First-principles data

the study of doping limits (r2SCAN, against HSE06's band edges) gives ZnWN2 (zinc tungsten nitride) (space group #194) an E_CBM − E_pin for n-type doping of 1.198 eV and a lowest Fermi level attainable by p-type doping, referenced to the VBM of -1.06 eV.
r2SCAN+U gives Ni7CoTa16O48 (nickel cobalt tantalum oxide) (space group #12) a D_calc of 8.40 g/cm3 and a decomposition energy (negative if stable) of 0 meV/atom.
r2SCAN+rVV10 predicts that the (100) surface of LaSnO (space group P4/nmm) has a vacuum work function of 2.7 eV.
DFT (PBEsol) predicts that Sc3AlN2 (scandium aluminum nitride) (space group #194) has a magnetic moment per atom of 0.0 Bohr magnetons per atom.
RPBE gives a (100) slab of CaPd4Sb2 (calcium palladium antimonide) (space group #136) (slab: large) an energy of oxygen adsorption with the revised Perdew–Burke–Ernzerhof (RPBE) functional of 0.15 eV.
r2SCAN meta-GGA gives Fe3P (triiron phosphide) (space group #82) a D_calc of 7.25 g/cm3, a decomposition energy (negative if stable) of -25 meV/atom, a cohesive energy of 4.61 eV atom⁻¹ and a total density of states (TDOS) at EF of 0.49 per eV per atom. As measured, Fe3P (I-4) has a density of 7.11 g/cm³ (Fe3P type).
r2SCAN meta-GGA gives Zr3O (zirconium oxide) (space group #155) a fully quasi-harmonic mean linear thermal expansivity at T = 300 K computed with r2SCAN of 7.3 ppm/K and a degree of cancellation of the positive thermal expansivity contribution by negative-γ phonon modes at T = 300 K (r2SCAN meta-GGA) of 0.00 %.
r2SCAN+rVV10 gives PrNiIn4 intermetallic (space group #63) (remark: 4f moments left out) a magnetic moment per atom of 0.0 Bohr magnetons per atom.
r2SCAN meta-GGA gives RhCuBe2 intermetallic (space group #123) a cell volume per atom of 10 Å^3/atom.
r2SCAN meta-GGA gives Gd8Lu7ScO24 (space group P-1) (remark: the magnetic order is undecided) a magnetic moment per atom of 0.0 Bohr magnetons per atom.
r2SCAN meta-GGA predicts that BaSr2Ag intermetallic (space group #62) has a B0 of 15 GPa.
r2SCAN+rVV10 predicts that rock salt titanium nitride has a B0 of 302 GPa. In experiments on TiN (Fm-3m), the bulk modulus is 318 GPa (rock-salt).